Task: estimate the r2SCAN molecular dynamics result for the recoil ejection of OH from the surface of hydroxylated monoclinic HfO2(001), with 7.6 bridging OH per nm² (whole OH group kicked along the outward surface normal, 2 O–Hf bonds to the surface, group's O atom 0.51 Å below the topmost atom, 1.06 nm² cell, 0 K) (remark: not checked against measurements).
Answer: outward kinetic energy left to the OH once it has escaped (estimated after a recoil of 7.952 eV) 0.40 eV and outward kinetic energy left to the OH once it has escaped (estimated after a recoil of 8.86 eV) 1.43 eV

Q: What does r2SCAN molecular dynamics give for the recoil ejection of OH from the surface of 4H-SiC(0001), with one OH on each top Si atom (recoil group: whole OH, direction: outward normal, surface attachment: 1 O-Si bond, depth of group's O below highest atom: 0.41 Å, cell: 0.98 nm², temperature: 0 K) (remark: not checked against measurements)?
A: The outward kinetic energy left to the OH once it has escaped (estimated after a recoil of 6.957 eV) is 0.51 eV and the outward kinetic energy left to the OH once it has escaped (estimated after a recoil of 8.402 eV) is 2.21 eV.